Calculated properties

| Formula | Space group | Case | Functional | Surface energy σ [J/m2] |
|---|---|---|---|---|
| tetragonal Cu2STe | I-42d | (110) surface plane, 7.7 Å film | PBEsol | 0.45 |